Calculated properties

Crystal	Space group	Case	Theory	Result
tetragonal TaIr	P4/mmm	-	optB88-vdW	C13 203.8 GPa; C33 469.8 GPa; C44 133.3 GPa; isotropic Poisson ratio (VRH) 0.327; speed of sound (longitudinal, polycrystalline) 4.694 km s⁻¹; polycrystalline transverse sound velocity 2.378 km s⁻¹
tetragonal TaIr₂Cu	I4/mmm	(001) in-plane biaxial strain of -1.6%	OFR2	volume per atom 14.2 A^3/atom